Computed values

formula  symmetry  functional  a-axis lattice constant [Å]  c [Å]
GeBi2Sb2Te7  P3m1, no. 156  rev-vdW-DF2  4.346  23.83